DFT results

wurtzite gallium(III) nitride, aluminum-for-gallium substitution adjacent to an iron-for-gallium substitution (Al_Ga–Fe_Ga), charge 0, spin 5/2, about C1 symmetry, nucleus: Ga with 4 N at 1.94 to 1.96 Å, 3.17 Å from the atom with the most spin by DD-PBE0 on HSE06 geometries (remark: the isotropic part lacks core polarization) → ⁶⁹Ga isotropic hyperfine coupling 6.79 MHz, axial hyperfine coupling constant b of ⁶⁹Ga (with A∥ = a + 2b) 0.99 MHz